1. CaTa<sub>2</sub>O<sub>6</sub> (P4/mmm, No. 123): WC (remark: doubtful) electron effective mass 0.41 m_e
2. RbLiZrF<sub>6</sub> (P312, No. 149): evGW@r²SCAN computed smallest direct gap 12.55 eV
3. SbTe2Se3 (Pm): PET-OMAD-S (machine-learned potential) (remark: doubtful: the cell and its end members may not have kept one structure) energy of mixing from SbTe5 and SbSe5 in the P2/m structure -36.99 meV/atom
4. PbSi<sub>3</sub>Ge<sub>4</sub> (Pm, No. 6): HSEsol computed smallest direct gap 0.690 eV
5. BaNiIn (P-6m2, No. 187): r2SCAN meta-GGA resistivity times mean free path, ρλ (in the basal plane) 14.77 10⁻¹⁶ Ω m², resistivity times mean free path, ρλ (along c) 20.27 10⁻¹⁶ Ω m²
6. Al5P2AsN2 (I-4m2), at 1.5 GPa: DFT (PBEsol) (remark: without LO-TO splitting) highest zone-center phonon 618 cm-1
7. CaSi<sub>2</sub>Al<sub>2</sub> (P4/nmm, No. 129): r2SCAN meta-GGA density of states within about 0.2 eV of the Fermi level 0.340 states/eV per atom
8. BaZnAuGa<sub>2</sub> (Imm2, No. 44): DFT (PBEsol) volume 21.7 Å³/atom
9. Co<sub>2</sub>MoSi<sub>3</sub> (P-4m2, No. 115): DFT (PBEsol) (remark: without LO-TO splitting) highest zone-center phonon 408 cm-1
10. VAu5 (Amm2): DFT (PBEsol) volume 16.5 Å³/atom
11. MoAuAl (I4mm, No. 107): r2SCAN meta-GGA density of states within about 0.2 eV of the Fermi level 0.463 states/eV per atom, mean Fermi velocity 4.539 10⁵ m/s, Drude plasma energy (mean over directions) 4.299 eV, Drude plasma energy (in the basal plane) 4.848 eV, Drude plasma energy (along c) 2.902 eV, resistivity times mean free path, ρλ (mean over directions) 13.70 10⁻¹⁶ Ω m²
12. Zr<sub>2</sub>MoAu (P4/mmm, No. 123): DFT-LDA formation energy -0.40 eV/atom